HfS2 (P-3m1) with N on 2.08% of the S sites (6.2×10²⁰ cm⁻³), bulk layered crystal, periodic array of neutral dopants, at the undoped r2SCAN+rVV10 lattice, no spin-orbit coupling
functional: HSE06 on r2SCAN+rVV10 geometries
remark: not checked against measurements
Fermi level below the valence band edge (undoped host with as many holes in jellium): 0.139 eV

reactant complex of the gas-phase ligand exchange WO2Cl2 + Al(N(CH3)2)3 → WO2(N(CH3)2)Cl + Al(N(CH3)2)2Cl, S = 0
functional: PW6B95-D3(BJ)//ωB97X-D3(BJ)
remark: not checked against measurements
enthalpy at 298 K relative to the separated reactants: -164.1 kJ/mol

monoclinic InGaZnO4 (IGZO) (P2/m, monoclinic), complex formed by a F interstitial and Li replacing Zn, Ga and Zn ordered in rows, charge -1, spin 1/2, about C1 symmetry, nucleus: In with 6 O at 2.14 to 2.23 Å, 5.04 Å from the atom with the most spin
functional: DD-PBE0 on HSE06 geometries
net spin on the atom (in its Voronoi cell): 0.000 electrons

atomic S on the N-terminated ε-TaN(10-11) surface, 1.2 S atoms per nm², energetically preferred site
functional: RPBE on rescaled rev-vdW-DF2 geometries
remark: the same calculation in rev-vdW-DF2 missed its lab check on pure metals
adsorption energy (S taken from gaseous H2S minus H2, negative if exothermic): -2.57 eV